HSE06 run on GeC (P6₃/mmc, no. 194), two-dimensional (2D) nanosheet, thickness of 3 layers finished: theoretical Eg^dir = 1.433 eV